HSE06 gives the (001) surface of D0a Ni3Mo (d_slab = 13.2 Å) a density of states within about 0.2 eV of the Fermi level of 0.436 states/eV per atom.
SG4 predicts that a 2D sheet of BiSnSbTe4 (space group P2/m, monoclinic) (2 ML) has an electron affinity of 4.27 eV.
r²SCAN predicts that Cd5S3Te2 (space group Cm, monoclinic) has a lattice constant a of 14.40 Å, a lattice constant b of 4.360 Å and a lattice constant c of 10.65 Å.
PET-MAD-S 1.6 (machine-learned potential) predicts that PdSrBa2 (space group Immm, orthorhombic) (remark: without LO-TO splitting) has a highest zone-center phonon of 121 cm⁻¹.
r²SCAN gives the (10-11) surface of Al2Fe5 (space group R-3m, rhombohedral) (d_slab = 10.2 Å) a work function of 4.14 eV.
r²SCAN predicts that a neutral vanadium-on-gallium antisite defect in GaMnV (space group I4mm, tetragonal) (27-atom simulation cell) has a mean outward shift of the defect site's first shell of neighbours of -0.032 Å and a largest shift of a host atom of 0.166 Å.
HSE06 gives the (11-20) surface of Cd3Mg2S3Te2 (space group R3m, rhombohedral) (d_slab = 4.3 Å) an ionization energy of 6.49 eV.
BEEF-vdW gives P_Sb (next to 2 Y and 4 Zr) in ZrY2Sb3 (space group I4/mmm, tetragonal) (substitution level 1/15) a substitution energy of -1.40 eV.
r²SCAN predicts that Pd5Fe4 (space group I4/mmm, tetragonal) has a magnetic moment of 1.61 μB per atom.
HSEsol gives the (10-10) surface of Fe3CrSb4 (space group P-3m1, trigonal) (d_slab = 6.8 Å) (remark: doubtful) a work function of 4.89 eV.
PBEsol gives the (101) surface of Al2Co3Mo (space group P4/mmm, tetragonal) (d_slab = 10.5 Å) a surface energy of 3.07 J/m².
r²SCAN predicts that a (110)-oriented film of InZn2Mg3 (roughly 9 angstroms thick, using the ordered phase's crystallographic axes, outermost magnesium atoms replaced by silver) has a work function of 4.05 eV.
PBEsol gives neutral Al_Ag in AlCuAgTi (space group P4mm, tetragonal) (32-atom simulation cell) a density of states within about 0.4 eV of the Fermi level of 0.648 states/eV per atom.
WC predicts that the (110) surface of CoNi2Sn4 (space group C2/m) (7.6 Å film) has a work function of 4.33 eV.
HSE06 gives Br_Cl in PbFCl-type CaHCl (space group P4/nmm, tetragonal) (substitution level 1/16) a calculated widest gap near the Fermi level of 5.071 eV and a calculated gap between filled and empty levels of 5.071 eV.
HSE06 gives Pb_As in BiLa4As2 (space group P2_1/m, monoclinic) (substitution level 1/8) a substitution energy of 2.36 eV.
HSE06 gives a 2D sheet of MoWSTe3 (space group P2_1/m, monoclinic) (number of layers: 1) a calculated smallest direct gap of 1.618 eV.
TASK gives the (010) surface of HgSbTeI (space group Cm, monoclinic) (d_slab = 8.5 Å) a calculated smallest direct gap of 1.668 eV.
r2SCAN+D3(BJ) gives a 2D sheet of ZrHfS3Te (space group Pm, monoclinic) (number of layers: 1) an ionization energy of 5.23 eV.
r²SCAN gives Si_Sb in HgSbAs (space group P3m1, trigonal) (substitution level 1/9) (remark: doubtful) a density of states within about 0.4 eV of the Fermi level of 0.258 states/eV per atom.
HISS gives the (100) surface of Zr2N2O (space group I4/mmm, tetragonal) (d_slab = 12.0 Å) an electron affinity of 1.98 eV.
PBEsol predicts that the (10-10) surface of Cu4BaAs2 (space group R-3m, rhombohedral) (d_slab = 3.6 Å) has a surface energy of 1.06 J/m².
BEEF-vdW gives rutile VO2 (space group P4_2/mnm, tetragonal) a density of states within about 0.4 eV of the Fermi level of 0.537 states/eV per atom, a spin polarisation near the Fermi level of 89.49 % and a largest spin moment on one atom of 1.060 μB.
r2SCAN+rVV10 gives the (10-10) surface of Ni3Pt (space group R-3m, rhombohedral) (d_slab = 5.3 Å) a density of states within about 0.2 eV of the Fermi level of 0.841 states/eV per atom, a spin polarisation near the Fermi level of -60.35 % and a largest spin moment on one atom of 1.129 μB.
r2SCAN+rVV10 predicts that Sn2GeCl8 (space group P21/c) has a density of 3.473 g/cm³, a mean distance to the nearest neighbour of 2.410 Å, a lattice constant a of 6.862 Å, a lattice constant b of 6.367 Å, a lattice constant c of 13.96 Å and a β of the conventional cell of 111.5 °.
optPBE-vdW gives LaC8 (space group P6/mmm) a volume of 11.5 Å³ per atom.
r²SCAN gives the (010) surface of Ga5P3As2 (space group Imm2, orthorhombic) (d_slab = 9.8 Å) a surface energy of 0.74 J/m².
PBEsol gives a (11-20)-oriented film of ZnAgPdBa (thickness ~9 Å, Mg replacing the outermost Ag atoms) a calculated band gap of 0.00 eV.
r²SCAN predicts that a neutral H interstitial in HfSnSi2O8 (space group Cmmm) (48-atom cell) has a calculated widest gap near the Fermi level of 3.545 eV and a calculated gap between filled and empty levels of 0.000 eV.
PBEsol predicts that the (100) surface of CoPTe (space group Pmn2_1, orthorhombic) (d_slab = 7.2 Å) has a work function of 4.76 eV.
PBEsol gives neutral V_Zn in ZnSnGe2O6 (space group R3, rhombohedral) (vs. pure elements, 40 atoms/cell) a formation energy of 0.64 eV.
PBEsol gives NbTiSrBaO6 (space group F-43m, cubic) (remark: doubtful: the k-mesh, or the interpolation on it, may be too coarse) a density of states within about 0.4 eV of the Fermi level of 0.192 states/eV per atom.